compound  system  method  remark  activation barrier from the separately adsorbed reactants [eV]
reaction MoCp2* + O* → Mo(Cp)* + cyclo[CH(O)CHCHCHCH]* on Mo(321)  -  rev-vdW-DF2  this method missed its lab check; the barrier may be far too high, as the path may not begin at the reactant's lowest pose; only an estimate, as no saddle converged  2.86
the reaction Zn(C2H5)* + RuCl4* → Zn(C2H5)Cl* + RuCl3* on Ru(0001)  -  r²SCAN+rVV10//rev-vdW-DF2  the same calculation in rev-vdW-DF2 missed its lab check; DFT didn't follow the whole path; a reactant or product has no intact minimum  3.11
the reaction Al(CH3)* + H* → Al* + CH4* on Rh(211)  -  rev-vdW-DF2  this method missed its lab check  1.17
reaction MoO2Br2* + Si* → MoO2Br* + SiBr* on Si-terminated tetragonal MoSi2(112) precovered with 12.1 O per nm²  surface cell area 1.24 nm²  rev-vdW-DF2  this method missed its lab check on clean surfaces' barriers; the surface itself rearranges; the layer rearranges into a higher form than its reference, and a lower one may exist; it may split as it lands; the layer has a lower arrangement that the search missed; the barrier may be too high, as the path starts above the reactants' lowest state; the saddle has no imaginary mode on a rigid slab; may include a further rebuilding of the surface  2.78